GGA-PBEsol predicts that the (110) surface of Hf3Pd5 in P4/mmm (9.6 Å film) has a density of states within about 0.2 eV of the Fermi level of 0.618 states/eV per atom.
PET-OMat-S (machine-learned potential) predicts that Hf6In5Sb (hafnium indium antimonide) in Cmmm has a lowest optical phonon at the zone centre (negative if imaginary) of 64.55 cm⁻¹.
r²SCAN predicts that Al4Ga2P3As3 in Pmm2 has a lattice constant a of 3.942 Å, a lattice constant b of 3.942 Å and a lattice constant c of 16.70 Å.
PBEsol+DMFT predicts that Vac_{Mn}^{0} (next to 6 Co and 2 Ni) in Mn-Co-Ni compound Mn6Co5Ni in Immm (24-atom simulation cell) has a largest lasting moment of a d shell in the paramagnet of 3.388 μB and a largest instantaneous moment of a d shell of 3.583 μB.